## Sc5AlN6 in P2/m
rMS-RPBEl results
hole effective mass mh* harmonically averaged over directions: 0.371 m0